First-principles data

When Sc₇IrBr₁₂ [R3̄, no. 148] is calculated with r2SCAN+rVV10, the electric field gradient Vzz at Ir is -9.58 ×10²¹ V/m², the Ir quadrupolar asymmetry parameter ηQ is 0.00, the absolute value of eQV_zz/h at the iridium nucleus is 189 MHz and the maximum iridium nuclear quadrupole resonance (NQR) frequency is 94.5 MHz.

We ran r²SCAN on FeCo₄Ir [P4/mmm, no. 123] and found that its electric field gradient Vzz at Fe is -0.13 ×10²¹ V/m², its electric field gradient Vzz at Ir is 4.65 ×10²¹ V/m², its Ir quadrupolar asymmetry parameter ηQ is 0.00, its absolute value of eQV_zz/h at the iridium nucleus is 91.7 MHz and its maximum iridium nuclear quadrupole resonance (NQR) frequency is 45.8 MHz.

When Sr₂InIrO₆ double perovskite is calculated with r²SCAN, the electric field gradient Vzz at Ir is 25.1 ×10²¹ V/m², the Ir quadrupolar asymmetry parameter ηQ is 0.18, the absolute value of eQV_zz/h at the iridium nucleus is 495 MHz and the maximum iridium nuclear quadrupole resonance (NQR) frequency is 249 MHz.

We ran r²SCAN on Sr₆ZnOs₂O₁₂ [C2/m, no. 12] and found that its electric field gradient Vzz at Os is 2.74 ×10²¹ V/m² and its Os quadrupolar asymmetry parameter ηQ is 0.30.